DFT results

[rVV10] Ag2HgSnS2Se2 in Fmm2, no. 42, +2.4% isotropic strain within the (001) plane: average volume per atom = 28 Å³ per atom
[DFT-PBEsol] Sr2MgZn in R3m, no. 160: compression modulus = 17 GPa
[GFN1-xTB (tight binding)] Ga2AlBP4 in P3m1, no. 156 (remark: without LO-TO splitting): top zone-centre optical mode = 649 cm^-1
[DFT-r2SCAN] Ti4HfRu in P4/mmm: intrinsic resistivity at 300 K = 43 μΩ·cm
[SG4] Ca2MgO3 in P-3m1: ε(0) = 15
[rev-vdW-DF2] WInO4 in P2_1/c, no. 14: density of states N(E) averaged over approximately EF ± 0.4 eV = 0.405 states/eV per atom
[DFT-HSE06] Ca2Sn2GeP in P4mm (remark: doubtful: it includes the strain energy of another functional's geometry): heat of formation = -0.5 eV per atom
[DFT-r2SCAN] Mg2HfZrN4 in P2/m, +3.6% biaxial strain in the (010) plane: E_strain = 38.36 meV atom⁻¹, mean in-plane normal stress in the tension-positive convention = 14.47 GPa
[vdW-DF3-opt2] Ta3In3Al2 in P-62m: heat of formation = 0.1 eV per atom
[SevenNet-0 (machine-learned potential)] TaV7W2Cr2 in I4mm, no. 107: average volume per atom = 14 Å³ per atom
[DFT-HSE06] CoPdNi2N in P4/mmm: heat of formation = -0.2 eV per atom
[DFT-HSE06] Cd5S3Se2 in I-4m2, no. 119: computed minimum direct band gap = 1.742 eV
[rSCAN] Sr2AgCu in R3m: density of states N(E) averaged over approximately EF ± 0.2 eV = 0.575 states/eV per atom
[HSEsol] Al5P2As2N in R3m: computed minimum direct band gap = 0.689 eV, harmonic mean of the directional hole effective masses = 0.320 mₑ
[SCAN+rVV10] MgCd2HgTe4 in P-42m, no. 111: heat of formation = -0.5 eV per atom
[DFT-PBEsol] InGa5Sb3As3 in P3m1, no. 156: Voigt–Reuss–Hill shear modulus = 31.71 GPa, isotropic Young's modulus in the Voigt–Reuss–Hill (VRH) scheme = 80.10 GPa, elastic tensor component C11 = 101.9 GPa, elastic tensor component C12 = 38.37 GPa, elastic tensor component C13 = 25.59 GPa, elastic tensor component C33 = 124.5 GPa
[DFT-r2SCAN] Sr2PdAl3 in P-6m2, no. 187: heat of formation = -0.4 eV per atom
[DD-r²SCANH] Sr2MgSb2 in Cmc2_1, no. 36: computed bandgap = 1.7 eV
[DFT-PBEsol] CaLaAuCu in F-43m, no. 216: heat of formation = -0.4 eV per atom
[MACE-MPA-0+D3(BJ) (machine-learned potential)] antimony trifluoride in Ama2, no. 40 (remark: without LO-TO splitting): top zone-centre optical mode = 551 cm^-1
[DFT-HSE06] BeHgZn3S3Te2 in Cm, no. 8: heat of formation = -0.6 eV per atom
[r²SCAN+D3(BJ)] CuAgS2C2O6F6 in R3, no. 146: effective mass of electrons = 1.07 mₑ
[DFT-r2SCAN] Ni3InSn2 in P6/mmm, no. 191, -3% isotropic strain within the (0001) plane: wavenumber of the lowest-lying optical phonon at the Brillouin zone centre (negative if imaginary) = 80.51 cm^-1
[DFT-PBEsol] ReFe2In in Fm-3m, no. 225, in the unit cell of MnFe2In: net magnetic moment μ = 0.5 μB per atom